DFT results

With RPBE//r2SCAN+rVV10, we obtain for the reaction Zr* + 4 F* + 3 Hdmae(g) → Zr vacancy + ZrF(dmae)3(g) + 3 HF(g) (dmae = 2-dimethylaminoethoxide) at a top Zr atom (originally bonded to 6 F; already out on the surface, 6.4 Å from its lattice site) on m-ZrO2(-111) fluorinated to 18.0 F per nm² (rebuilt surface structure, A_cell = 1.33 nm²) (remark: r2SCAN+rVV10 missed its lab check on which materials etch; the surface has many rebuilt forms, and lower ones may exist; the surface is metastable, as it has a lower form) an overall reaction energy, normalized per atom removed of 2.70 eV.